Q: What does harmonic transition-state theory on RPBE//rev-vdW-DF2 give for the reaction CO* → C* + O* on Si-terminated hexagonal MoSi2(10-11)?
A: The log10 of the forward rate constant in s⁻¹ (200 °C) is -3.3, the log10 of the forward rate constant in s⁻¹ (300 °C) is -0.7, the log10 of the forward rate constant in s⁻¹ (400 °C) is 1.1, the log10 of the backward rate constant in s⁻¹ (300 °C, per site at unit coverages) is -4.3 and the log10 of the reaction probability per collision from the gas (300 °C) is -8.7.

Q: What does harmonic transition-state theory on optB88-vdW//rev-vdW-DF2 give for the decomposition of adsorbed Al(CH3CH(CH2)CH3)F to surface-bound Al(CH3CH(CH2)CH3) and an adsorbed fluorine atom on the Al/Ir-terminated (110) surface of IrAl (remark: the same calculation in rev-vdW-DF2 missed its lab check on barriers)?
A: The log10 of the forward rate constant in s⁻¹ (200 °C) is 3.9, the log10 of the forward rate constant in s⁻¹ (300 °C) is 5.5, the log10 of the forward rate constant in s⁻¹ (400 °C) is 6.6 and the log10 of the backward rate constant in s⁻¹ (300 °C, per site at unit coverages) is 12.2.

Task: estimate the harmonic transition-state theory on rev-vdW-DF2 result for the elementary step CHNH* + * → HCN* + H* on Ir(111) (remark: this method missed its lab check on barriers).
Answer: log10 of the forward rate constant in s⁻¹ (200 °C) 0.8, log10 of the forward rate constant in s⁻¹ (300 °C) 2.9, log10 of the forward rate constant in s⁻¹ (400 °C) 4.5 and log10 of the backward rate constant in s⁻¹ (300 °C, per site at unit coverages) 5.6

Q: What does harmonic transition-state theory on rev-vdW-DF2 give for the elementary step HCOOH* + * → HCOO* + H* on Ru(10-15) (remark: this method missed its lab check on barriers)?
A: The log10 of the forward rate constant in s⁻¹ (200 °C) is 10.9, the log10 of the forward rate constant in s⁻¹ (300 °C) is 11.5, the log10 of the forward rate constant in s⁻¹ (400 °C) is 11.9, the log10 of the backward rate constant in s⁻¹ (300 °C, per site at unit coverages) is -0.7 and the log10 of the reaction probability per collision from the gas (300 °C) is 0.0.

Q: What does harmonic transition-state theory on RPBE//rev-vdW-DF2 give for the reaction SiClN(C(CH3)(NCH(CH3)2))(CH(CH3)2)* → SiN(C(CH3)(NCH(CH3)2))(CH(CH3)2)* + Cl* on Co/Si-terminated CoSi(100)?
A: The log10 of the forward rate constant in s⁻¹ (200 °C) is 11.7, the log10 of the forward rate constant in s⁻¹ (300 °C) is 12.0, the log10 of the forward rate constant in s⁻¹ (400 °C) is 12.2 and the log10 of the backward rate constant in s⁻¹ (300 °C, per site at unit coverages) is 10.5.

Q: What does harmonic transition-state theory on rev-vdW-DF2 give for the reaction Mo((CH3)3CN)2(N(CH3)2)2* → Mo((CH3)3CN)(N(CH3)2)2* + (CH3)3CN* on Mo(110) precovered with 1.7 N(CH3)2 per nm² (periodic surface cell of 1.75 square nanometres) (remark: this method missed its lab check on clean surfaces' barriers; may be too fast, as any rise to the separated fragments isn't counted)?
A: The log10 of the forward rate constant in s⁻¹ (200 °C) is 11.8, the log10 of the forward rate constant in s⁻¹ (300 °C) is 12.1, the log10 of the forward rate constant in s⁻¹ (400 °C) is 12.2 and the log10 of the reaction probability per collision from the gas (300 °C, if the layer doesn't block it) is 0.0.

Q: What does harmonic transition-state theory on r²SCAN+rVV10//rev-vdW-DF2 give for the elementary step SiHI2* → SiHI* + I* on the Si-terminated (011) surface of MnP-type RhSi (axes b < a < c) (remark: the same calculation in rev-vdW-DF2 missed its lab check on barriers)?
A: The log10 of the forward rate constant in s⁻¹ (200 °C) is 12.3, the log10 of the forward rate constant in s⁻¹ (300 °C) is 12.4, the log10 of the forward rate constant in s⁻¹ (400 °C) is 12.4 and the log10 of the backward rate constant in s⁻¹ (300 °C, per site at unit coverages) is 10.0.

Task: estimate the harmonic transition-state theory on rev-vdW-DF2 result for the surface reaction SiCH3* + H* → CH4* + Si* on the Ni(111) surface (remark: this method missed its lab check on barriers).
Answer: log10 of the forward rate constant in s⁻¹ (200 °C, per site at unit coverages) -10.2, log10 of the forward rate constant in s⁻¹ (300 °C, per site at unit coverages) -6.1, log10 of the forward rate constant in s⁻¹ (400 °C, per site at unit coverages) -3.2 and log10 of the backward rate constant in s⁻¹ (300 °C, per site at unit coverages) -1.1

Q: What does harmonic transition-state theory on rev-vdW-DF2 give for surface decomposition of SiH3F* to SiH2F* + H* on the Si termination of CoSi2(111) (remark: this method missed its lab check on barriers)?
A: The log10 of the forward rate constant in s⁻¹ (200 °C) is 7.2, the log10 of the forward rate constant in s⁻¹ (300 °C) is 8.0, the log10 of the forward rate constant in s⁻¹ (400 °C) is 8.5, the log10 of the backward rate constant in s⁻¹ (300 °C, per site at unit coverages) is 0.5 and the log10 of the reaction probability per collision from the gas (300 °C) is -4.8.

Q: What does harmonic transition-state theory on optB88-vdW//rev-vdW-DF2 give for the SiCl2N(CH3)2* → SiClN(CH3)2* + Cl* step on ruthenium/silicon-terminated CsCl-type RuSi(110) (remark: the same calculation in rev-vdW-DF2 missed its lab check on barriers)?
A: The log10 of the forward rate constant in s⁻¹ (200 °C) is 7.7, the log10 of the forward rate constant in s⁻¹ (300 °C) is 8.7, the log10 of the forward rate constant in s⁻¹ (400 °C) is 9.4 and the log10 of the backward rate constant in s⁻¹ (300 °C, per site at unit coverages) is 9.9.

Task: estimate the harmonic transition-state theory on optB88-vdW//rev-vdW-DF2 result for the reaction CHCHCCHCHC* → CCHCHCCHC* + H* on Co(0001) (remark: the same calculation in rev-vdW-DF2 missed its lab check on barriers).
Answer: log10 of the forward rate constant in s⁻¹ (200 °C) 8.5, log10 of the forward rate constant in s⁻¹ (300 °C) 9.4, log10 of the forward rate constant in s⁻¹ (400 °C) 9.9 and log10 of the backward rate constant in s⁻¹ (300 °C, per site at unit coverages) 8.9

Task: estimate the harmonic transition-state theory on rev-vdW-DF2 result for the reaction Al(CH3)2* + TaBr5* → Al(CH3)2Br* + TaBr4* on Al-terminated Al3Ta(110) (remark: this method missed its lab check on barriers; a lower minimum lies just before the saddle).
Answer: log10 of the forward rate constant in s⁻¹ (200 °C, per site at unit coverages) 13.0, log10 of the forward rate constant in s⁻¹ (300 °C, per site at unit coverages) 13.1 and log10 of the forward rate constant in s⁻¹ (400 °C, per site at unit coverages) 13.1

Q: What does harmonic transition-state theory on optB88-vdW//rev-vdW-DF2 give for the reaction RhH* → Rh* + H* on Al/Rh-terminated RhAl(110) (remark: the same calculation in rev-vdW-DF2 missed its lab check on barriers)?
A: The log10 of the forward rate constant in s⁻¹ (200 °C) is 11.6, the log10 of the forward rate constant in s⁻¹ (300 °C) is 11.9, the log10 of the forward rate constant in s⁻¹ (400 °C) is 12.1 and the log10 of the backward rate constant in s⁻¹ (300 °C, per site at unit coverages) is 12.0.

Task: estimate the harmonic transition-state theory on r²SCAN+rVV10//rev-vdW-DF2 result for the bond scission of adsorbed Ru(PF3)4 that gives Ru(PF3)3* and PF3* on the Al-terminated (100) surface of RuAl (remark: the same calculation in rev-vdW-DF2 missed its lab check on barriers).
Answer: log10 of the forward rate constant in s⁻¹ (200 °C) 0.1, log10 of the forward rate constant in s⁻¹ (300 °C) 2.4 and log10 of the forward rate constant in s⁻¹ (400 °C) 4.1

Q: What does harmonic transition-state theory on r²SCAN+rVV10//rev-vdW-DF2 give for the elementary step CH3CH(CH3)NC(CH3)NC(CH2)CH3* + * → CH3CH(CH2)NC(CH3)NC(CH2)CH3* + H* on Cu(111) (remark: the same calculation in rev-vdW-DF2 missed its lab check on barriers)?
A: The log10 of the forward rate constant in s⁻¹ (200 °C) is 0.9, the log10 of the forward rate constant in s⁻¹ (300 °C) is 2.9, the log10 of the forward rate constant in s⁻¹ (400 °C) is 4.3 and the log10 of the backward rate constant in s⁻¹ (300 °C, per site at unit coverages) is 6.8.

Task: estimate the harmonic transition-state theory on RPBE//rev-vdW-DF2 result for Al(CH3CH(CH2)CH3)* + H* → Al* + CH3CH(CH3)CH3* on Al/Ni-terminated NiAl(110).
Answer: log10 of the forward rate constant in s⁻¹ (200 °C, per site at unit coverages) -6.4, log10 of the forward rate constant in s⁻¹ (300 °C, per site at unit coverages) -2.9, log10 of the forward rate constant in s⁻¹ (400 °C, per site at unit coverages) -0.5 and log10 of the backward rate constant in s⁻¹ (300 °C, per site at unit coverages) 2.3

Task: estimate the harmonic transition-state theory on RPBE//rev-vdW-DF2 result for the reaction HBr* → Br* + H* on Si-terminated C54-TiSi2(111) (remark: the saddle is mainly another motion than the bond's breaking).
Answer: log10 of the forward rate constant in s⁻¹ (200 °C) 11.6, log10 of the forward rate constant in s⁻¹ (300 °C) 11.6, log10 of the forward rate constant in s⁻¹ (400 °C) 11.6, log10 of the backward rate constant in s⁻¹ (300 °C, per site at unit coverages) 4.0 and log10 of the reaction probability per collision from the gas (300 °C) -3.3

Task: estimate the harmonic transition-state theory on optB88-vdW//rev-vdW-DF2 result for the reaction AlH2(N(CH3)3)* → AlH2* + N(CH3)3* on Al-terminated Al3Ti(110) (remark: the same calculation in rev-vdW-DF2 missed its lab check on barriers).
Answer: log10 of the forward rate constant in s⁻¹ (200 °C) 7.8, log10 of the forward rate constant in s⁻¹ (300 °C) 8.8, log10 of the forward rate constant in s⁻¹ (400 °C) 9.5 and log10 of the backward rate constant in s⁻¹ (300 °C, per site at unit coverages) 8.7

Task: estimate the harmonic transition-state theory on optB88-vdW//rev-vdW-DF2 result for scission of surface-bound CH3NC(CH3)NCH2 into surface-bound CH3CNCH2 and CH3N on the Ni/Si termination of NiSi(111) (remark: the same calculation in rev-vdW-DF2 missed its lab check on barriers; the surface itself rearranges).
Answer: log10 of the forward rate constant in s⁻¹ (200 °C) 1.0, log10 of the forward rate constant in s⁻¹ (300 °C) 3.0, log10 of the forward rate constant in s⁻¹ (400 °C) 4.5, log10 of the backward rate constant in s⁻¹ (300 °C, per site at unit coverages) 0.1 and log10 of the reaction probability per collision from the gas (300 °C) 0.0

Q: What does harmonic transition-state theory on optB88-vdW//rev-vdW-DF2 give for scission of surface-bound CH3N(CH)CH2CN(CH)CH3 into surface-bound CH3N(CH)CCH2 and CH3NCH on the Al/Co termination of CoAl(110) (remark: the same calculation in rev-vdW-DF2 missed its lab check on barriers)?
A: The log10 of the forward rate constant in s⁻¹ (200 °C) is 8.1, the log10 of the forward rate constant in s⁻¹ (300 °C) is 9.0, the log10 of the forward rate constant in s⁻¹ (400 °C) is 9.6 and the log10 of the backward rate constant in s⁻¹ (300 °C, per site at unit coverages) is -0.8.

Task: estimate the harmonic transition-state theory on optB88-vdW//rev-vdW-DF2 result for the reaction CCC* → C2* + C* on Si-terminated TiSi(210) (axes b < c < a) (remark: the same calculation in rev-vdW-DF2 missed its lab check on barriers; the surface itself rearranges).
Answer: log10 of the forward rate constant in s⁻¹ (200 °C) -8.1, log10 of the forward rate constant in s⁻¹ (300 °C) -4.4, log10 of the forward rate constant in s⁻¹ (400 °C) -1.8 and log10 of the backward rate constant in s⁻¹ (300 °C, per site at unit coverages) 1.9

Task: estimate the harmonic transition-state theory on rev-vdW-DF2 result for the elementary step CCHCH2CH(O)CHC* + * → CCHCH(O)CH2CC* + H* on W(110) (remark: this method missed its lab check on barriers).
Answer: log10 of the forward rate constant in s⁻¹ (200 °C) 8.7, log10 of the forward rate constant in s⁻¹ (300 °C) 9.5, log10 of the forward rate constant in s⁻¹ (400 °C) 10.0 and log10 of the backward rate constant in s⁻¹ (300 °C, per site at unit coverages) 0.3

Q: What does harmonic transition-state theory on r²SCAN+rVV10//rev-vdW-DF2 give for the reaction CH2CHCO* + O* → CHCHCO* + OH* on the Rh(111) surface (remark: the same calculation in rev-vdW-DF2 missed its lab check on barriers; the slab's lower magnetic state isn't used)?
A: The log10 of the forward rate constant in s⁻¹ (200 °C, per site at unit coverages) is -2.0, the log10 of the forward rate constant in s⁻¹ (300 °C, per site at unit coverages) is 0.7, the log10 of the forward rate constant in s⁻¹ (400 °C, per site at unit coverages) is 2.6 and the log10 of the backward rate constant in s⁻¹ (300 °C, per site at unit coverages) is 1.2.

Q: What does harmonic transition-state theory on rev-vdW-DF2 give for the reaction CH3CCHC(CH2)O* → CH3CCHCCH2* + O* on Si-terminated NiSi2(111) (remark: this method missed its lab check on barriers; the barrier may be too low, as DFT didn't follow the whole path)?
A: The log10 of the forward rate constant in s⁻¹ (200 °C) is 4.3, the log10 of the forward rate constant in s⁻¹ (300 °C) is 5.9, the log10 of the forward rate constant in s⁻¹ (400 °C) is 7.0 and the log10 of the backward rate constant in s⁻¹ (300 °C, per site at unit coverages) is 6.1.

Q: What does harmonic transition-state theory on optB88-vdW//rev-vdW-DF2 give for the reaction HMe-amd* → Me-amd* + H* on Al-terminated θ-CuAl2(001) (HMe-amd: N,N'-dimethylacetamidine, Me-amd: N,N'-dimethylacetamidinate) (remark: the same calculation in rev-vdW-DF2 missed its lab check on barriers)?
A: The log10 of the forward rate constant in s⁻¹ (200 °C) is 4.1, the log10 of the forward rate constant in s⁻¹ (300 °C) is 5.9, the log10 of the forward rate constant in s⁻¹ (400 °C) is 7.1, the log10 of the backward rate constant in s⁻¹ (300 °C, per site at unit coverages) is 1.5 and the log10 of the reaction probability per collision from the gas (300 °C) is 0.0.

Q: What does harmonic transition-state theory on optB88-vdW//rev-vdW-DF2 give for the reaction W(CH3)6* → W(CH2)(CH3)5* + H* on Si-terminated tetragonal WSi2(112) (remark: the same calculation in rev-vdW-DF2 missed its lab check on barriers; only an estimate, as no saddle converged)?
A: The log10 of the forward rate constant in s⁻¹ (200 °C) is 5.5, the log10 of the forward rate constant in s⁻¹ (300 °C) is 6.5, the log10 of the forward rate constant in s⁻¹ (400 °C) is 7.2, the log10 of the backward rate constant in s⁻¹ (300 °C, per site at unit coverages) is -2.8 and the log10 of the reaction probability per collision from the gas (300 °C) is -4.0.

Task: estimate the harmonic transition-state theory on rev-vdW-DF2 result for the reaction Al(CH3CH(CH2)CH3)Cl* → Al(CH3CH(CH2)CH3)* + Cl* on Al/Sc-terminated Al3Sc(111) (remark: this method missed its lab check on barriers).
Answer: log10 of the forward rate constant in s⁻¹ (200 °C) 10.8, log10 of the forward rate constant in s⁻¹ (300 °C) 11.2, log10 of the forward rate constant in s⁻¹ (400 °C) 11.4 and log10 of the backward rate constant in s⁻¹ (300 °C, per site at unit coverages) 11.3

Q: What does harmonic transition-state theory on r²SCAN+rVV10//rev-vdW-DF2 give for the reaction Zr(CH3)* → Zr(CH2)* + H* on Si-terminated ZrSi2(021) (axes c < a < b) (remark: the same calculation in rev-vdW-DF2 missed its lab check on barriers; the barrier may be too low, as DFT didn't follow the whole path)?
A: The log10 of the forward rate constant in s⁻¹ (200 °C) is 0.3, the log10 of the forward rate constant in s⁻¹ (300 °C) is 2.1, the log10 of the forward rate constant in s⁻¹ (400 °C) is 3.5 and the log10 of the backward rate constant in s⁻¹ (300 °C, per site at unit coverages) is 1.8.

Q: What does harmonic transition-state theory on RPBE//rev-vdW-DF2 give for scission of surface-bound Hf(NH2)I2 into surface-bound HfI2 and NH2 on the Hf/N termination of HfN(100)?
A: The log10 of the forward rate constant in s⁻¹ (200 °C) is 1.6, the log10 of the forward rate constant in s⁻¹ (300 °C) is 3.6 and the log10 of the forward rate constant in s⁻¹ (400 °C) is 5.0.

Q: What does harmonic transition-state theory on optB88-vdW//rev-vdW-DF2 give for the reaction CH2CN* → CH2* + CN* on Si-terminated TaSi2(10-12) (remark: the same calculation in rev-vdW-DF2 missed its lab check on barriers; the surface itself rearranges)?
A: The log10 of the forward rate constant in s⁻¹ (200 °C) is 9.4, the log10 of the forward rate constant in s⁻¹ (300 °C) is 10.0, the log10 of the forward rate constant in s⁻¹ (400 °C) is 10.5 and the log10 of the backward rate constant in s⁻¹ (300 °C, per site at unit coverages) is 8.4.

Task: estimate the harmonic transition-state theory on optB88-vdW//rev-vdW-DF2 result for the reaction CO2* → CO* + O* on Si-terminated IrSi(011) (axes b < a < c) (remark: the same calculation in rev-vdW-DF2 missed its lab check on barriers).
Answer: log10 of the forward rate constant in s⁻¹ (200 °C) 7.8, log10 of the forward rate constant in s⁻¹ (300 °C) 8.8, log10 of the forward rate constant in s⁻¹ (400 °C) 9.5, log10 of the backward rate constant in s⁻¹ (300 °C, per site at unit coverages) 11.1 and log10 of the reaction probability per collision from the gas (300 °C) -0.1